1. Cu (Fm-3m), solute Pb on the (100) surface, unreconstructed, with the step along [011], on the vicinal (9 -1 1) surface with terraces 11.4 Å wide, one Pb per 7.6 Å of step, relative to Pb in place of a top-layer Cu atom in the terrace's middle: r2SCAN+rVV10 on rescaled PBEsol geometries (remark: not checked against measurements) E_site (solute replacing Cu at the step edge) -0.10 eV, site energy for substitution of a top-layer Cu atom at the foot of the step 0.61 eV, relative energy of the step-bound adatom configuration (additional Cu atom taken at the bulk energy per atom) -0.03 eV, site energy as a terrace adatom (extra Cu atom referenced to the bulk) 0.32 eV
2. the gas-phase ion-pair formation e⁻ + H3PO4 → HOPO2OH⁻ + H⁺ + e⁻, parent molecule: phosphoric acid: PBE0-D3(BJ)//ωB97X-D3(BJ) (remark: not checked against measurements) thermodynamic energy threshold E_thr at 0 K 14.27 eV
3. TiN(001)/m-HfO2(010)/TiN(001) stack, O atom (bonded to 3 Hf at 2.01 to 2.25 Å; 2.8 Å from the defect's centre; 3.0 Å into the monoclinic HfO2(010) from the electrode's outer plane) at a Ti vacancy (in the electrode's outer plane) in a stack: r2SCAN ΔSCF (remark: atoms' shifts narrowly missed their lab check; one small model of the interface; the stack has a lower, rebuilt form; the shift's zero is unsure by a few tenths of an eV) O 1s CLS vs. the average BE 3–5.5 Å from the metal in defect-free m-HfO2(010) -1.09 eV
4. non-crystalline SiO2 carrying 4.1 OH per nm² of surface, surface O atom (bonded to H and Si, and to Al of the adsorbate; 0.5 Å below the adsorbate-free surface's top heavy atom) beside the adsorbed product of the step O-H* + O-AlMeCl* → (O)2AlCl* + CH4 (earlier: AlMe2Cl monomer binds at O-H and loses Me as CH4), coverage 0.69 per nm²: PBEsol ΔSCF on r2SCAN+rVV10 geometries (remark: its lab check passed, but had no case like this; one small patch, and a learned potential made the glass; the surface is metastable, as it has a lower form; the product may have lower forms) oxygen 1s ionisation energy referred to the adsorbate-free surface's vacuum level after calibration against a single measured line 540.28 eV, binding energy offset of the oxygen 1s photoemission peak from the substrate's own peak 2.12 eV
5. vacant O site in amorphous In–Ga–Zn oxide (In:Ga:Zn = 4:1:1), 174-atom sample no. 5: r2SCAN + transition-state theory (remark: a learned potential made the glass; not checked against measurements; a lower path may be missing) log10 of the defect diffusion coefficient in cm²/s for charge state +2 at 100 °C -21.4, log10 of the defect diffusion coefficient in cm²/s for charge state +2 at 200 °C -16.8, log10 of the defect diffusion coefficient in cm²/s for charge state +2 at 300 °C -13.8, log10 of the defect diffusion coefficient in cm²/s for charge state +2 at 400 °C -11.7
6. interstitial Cl in amorphous Ga-Zn-O with an Ga/Zn atomic ratio of 1/5, at a site where it rests at charge -1 as a chloride ion, with Cl bonded to Zn at 2.33 Å, Zn at 2.46 Å, Zn at 2.58 Å, Fermi level at the conduction band minimum, against ½Cl2: HSE (remark: a learned potential made the glass; not checked against measurements; one site in one model; includes a lasting rearrangement of the glass) E^f (q = -1) -1.10 eV
7. Rh(111)/Si-terminated 3C-SiC(111) coincidence interface containing Mn, one solute atom per 0.75 nm², matched at 4:3 surface cells, rotated by 30°, SiC strained by 0.7% and 0.7%: r²SCAN (remark: this method missed its lab check; an idealized interface, with no sites tried inside the SiC; the conductor would break within itself first; includes a transfer of charge that parted faces wouldn't have) Rice-Wang change in work of separation per solute atom, solute on the SiC fracture surface (negative if embrittling) 0.92 eV, change in work of separation per unit area, solute on the SiC fracture surface 0.20 J m⁻²
8. indium gallium zinc oxide (P2/m), Hf-O pair (Hf_In–O_i), Ga and Zn ordered in rows, charge +2, spin 1/2, on the In site with 6 O at a mean 2.19 Å, about Cs symmetry, nucleus: O with 1 O at 1.32 Å and 2 In at 2.26 to 2.27 Å, part of the defect, 1.32 Å from the atom with the most spin: PBEsol on HSE06 geometries ¹⁷O A_iso -14.5 MHz, anisotropic ¹⁷O hyperfine coupling constant b (A∥ = a + 2b) -59.1 MHz, electric quadrupole interaction constant eQV_zz/h of O-17 13.9 MHz, spin-up minus spin-down electron count in the atom's Voronoi cell 0.338 electrons